Computed values

| Crystal | Case | Functional | Remark | Result |
|---|---|---|---|---|
| H/Si(001)-(2×1) (fully covered apart from the reacting sites) | band of the Si-H stretch of SiH2 bonded to two Si (the higher in wavenumber of 2 such; one mode per cell) at the reacting site before the step Cl* + H* → HCl(g) (with one atom from each of two neighbouring top atoms that aren't dimerised (SiH-Cl and SiH-H); each site atom also has an outer H), 2.4 nm² cell | GGA-PBEsol | not checked against measurements; rough, from few k-points | absolute IR intensity A per cell (E ∥ surface, both directions summed) 4.3 km/mol |
| Q³ α-cristobalite SiO₂(101) surface (4.9 SiOH nm⁻²) | band of the O-H stretch of weakly hydrogen-bonded OH bonded to Si (the lower in wavenumber of 2 such; one mode per cell) at the reacting site after the step Hf-O-H* + HfCl4 → Hf-O-HfCl3* + HCl (earlier: HfCl4 binds at O-H and loses Cl as HCl, then H2O replaces the grafted group's Cl with OH, releasing HCl (three times)), 1.6 nm² cell | r2SCAN+rVV10 | not checked against measurements; the product may have lower forms | IR intensity per cell from the dynamic dipole normal to the surface 160 km/mol |
| amorphous HfO₂ with a surface fluorine concentration of 6.7 at./nm² | band of the Hf-F stretch of F bonded to Hf (mixed with the antisymmetric Hf-O stretch of O bonded to three Hf; one mode per cell), 1.2 nm² cell | rev-vdW-DF2 | not checked against measurements; one small patch, and a learned potential made the glass | IR intensity per cell from the dynamic dipole normal to the surface 140 km/mol |
| (0001) surface of β-Si₃N₄ bearing 6.0 NH₂ and 6.0 NH per square nanometer | band of the antisymmetric N-H stretch of weakly hydrogen-bonded NH2 bonded to Si (7 modes per cell) at the reacting site before the step N-H* + MoF6 → N-MoF5* + HF, 1.5 nm² cell | GGA-PBEsol | not checked against measurements | IR intensity per cell from the dynamic dipole normal to the surface 53 km/mol |
| hydroxylated α-Al2O3(0001), with 15.3 bridging OH per nm² | band of the Al-O stretch of OH bonded to two Al (one mode per cell) at the reacting site after the step O-H* + MoF6 → O-MoF5* + HF, 1.4 nm² cell | GGA-PBEsol | not checked against measurements; the product may have lower forms; less sure, as it couples to atoms that were held; rough, from few k-points | absolute IR intensity A per cell (E ∥ surface, both directions summed) 160 km/mol |
| fully passivated Ge(100)-2×1 with one OH on each dimer atom along one side of the row and one H on each along the other | band of the bend of OH bonded to Ge (2 modes per cell) at the reacting site before the step O-H* + Hf(NMe2)4 → O-Hf(NMe2)3* + HNMe2, 1.3 nm² cell | GGA-PBEsol | not checked against measurements; rough, from few k-points | absolute IR intensity A per cell (E ∥ surface, both directions summed) 470 km/mol |